With r2SCAN, we obtain for an N vacancy with added 2 H near the interface of Si3N4 on Si(001) (2.1 Å into the amorphous Si3N4 from interface 1) (remark: one site in one model; not checked against measurements) a passivation energy gain relative to 2 free H atoms (positive = bound), for charge 0 both with and without the added atoms of 5.70 eV.

Calculations on an O vacancy decorated with 2 H atoms in the interfacial region of Al<sub>2</sub>O<sub>3</sub> on GaN(0001) (4.8 Å into the amorphous Al2O3 from interface 1, the Ga face, (0001), of GaN against Al2O3) with r2SCAN (remark: one site in one model; a lower state of another sort isn't counted; a lower structure may be missing; the passivant doesn't stay bonded at the defect; a nearby site is lower; not checked against measurements) yield a binding energy w.r.t. 2 gas-phase H atoms (positive when bound), Fermi level at the valence band edge of GaN of 6.32 eV.